Computed values

[DD-RSH-CAM] orthorhombic ordered Hf0.5Zr0.5O2 (space group Cmmm), Gd-on-Hf substitution (Gd_Hf) (remark: a lower state may be missing; the carriers may be the host's own; a charge may not be stable; this method missed its lab check; 4f levels left out): (+/0) level relative to the valence band maximum = 0.82 eV, (+/0) level's depth below the conduction band minimum = 5.63 eV
[rev-vdW-DF2] N on Se's site in free-standing monolayer InSe (remark: such values missed their lab check): (+/0) level relative to the valence band maximum = -0.19 eV, (+/0) level's depth below the conduction band minimum = 1.65 eV, charge-state transition energy E(+1/0) on the absolute vacuum scale = -6.35 eV, (0/-) level relative to the valence band maximum = 0.97 eV, (0/-) level's depth below the conduction band minimum = 0.50 eV, charge-state transition energy E(0/-1) on the absolute vacuum scale = -5.19 eV
[r²SCAN+rVV10 + SOC] Cd substituting for Sn in free-standing monolayer 1T-SnSe2 (remark: such values missed their lab check): (2+/+) level relative to the valence band maximum = 0.15 eV, (2+/+) level's depth below the conduction band minimum = 0.93 eV, charge-state transition energy E(+2/+1) on the absolute vacuum scale = -6.15 eV, (+/0) level relative to the valence band maximum = 0.28 eV, (+/0) level's depth below the conduction band minimum = 0.80 eV, charge-state transition energy E(+1/0) on the absolute vacuum scale = -6.02 eV
[G0W0 from r²SCAN + r²SCAN relaxation energies] alpha-Al2O3 (space group R-3c), Mn in an interstitial position (Mn_i) (remark: a lower state may be missing; less sure for a partly filled d or f shell; the host's gap may be too narrow; a doubtful quasiparticle; not converged with the cell's size; not checked against measurements): (2+/+) level relative to the valence band maximum = 5.66 eV
[DD-RSH-CAM] monoclinic Al7BN8 (space group Cm), Ta-on-B substitution (Ta_B), ordered alloy (remark: spin-orbit coupling matters here, and is left out; less sure for a partly filled d or f shell): (2+/+) level relative to the valence band maximum = 3.49 eV, (2+/+) level's depth below the conduction band minimum = 2.42 eV, (+/0) level relative to the valence band maximum = 4.13 eV, (+/0) level's depth below the conduction band minimum = 1.79 eV
[HSE] single Y atom adsorbed on a suspended 2H-MoSe2 monolayer (remark: the defect holds the carrier little better than the perfect sheet does; the same atoms are lower as another defect; such values missed their lab check): (0/-) level relative to the valence band maximum = 2.08 eV, (0/-) level's depth below the conduction band minimum = -0.10 eV, charge-state transition energy E(0/-1) on the absolute vacuum scale = -3.64 eV
[HSE] tetragonal ordered Ge0.25Si0.75 (space group P-4m2), K-on-Si substitution (K_Si), at the 2g position of the ordered alloy, a site surrounded by 2 Si and 2 Ge atoms at 2.38 Å on average (remark: may be too deep; a charge may not be stable; this method missed its lab check): (0/2-) level relative to the valence band maximum = 0.89 eV, (0/2-) level's depth below the conduction band minimum = 0.03 eV
[DD-r²SCAN] β-Si3N4 (space group P63/m), C on N's site, on the N site with 3 Si neighbours at a mean 1.73 Å, net spin 1 μB at charge 0 and 0 μB at charge -1, in a metastable form at charge -1: (0/-) level relative to the valence band maximum = 3.13 eV, (0/-) level's depth below the conduction band minimum = 3.82 eV